First-principles data

| crystal | space group | functional | net magnetization [μB/atom] |
|---|---|---|---|
| orthorhombic CsO6RuTe | Imma, #74 | r2SCAN meta-GGA | 0.00 |
| tetragonal Cs4O5Pu | I4, #79 | r2SCAN+rVV10 | 0.00 |
| orthorhombic CuF4Rb2 | Cmce, #64 | r2SCAN+U | 0.14 |
| orthorhombic Fe11LaMo | Imm2, #44 | r2SCAN meta-GGA | 2.05 |
| orthorhombic vanadium tetrafluoride | Pbam, #55 | r2SCAN+U+rVV10 | 0.20 |
| tetragonal CoF6LiMg | P42nm, #102 | r2SCAN+U | 0.00 |
| Rh2AsO6 | Pnnm | r2SCAN meta-GGA | 0.11 |
| cubic Mn2SnTi | Fm-3m, #225 | r2SCAN meta-GGA | 1.28 |